| crystal | symmetry | theory | heat of formation [eV atom⁻¹] |
|---|---|---|---|
| TiRuAl | Cmcm | DFT (PBEsol) | -0.53 |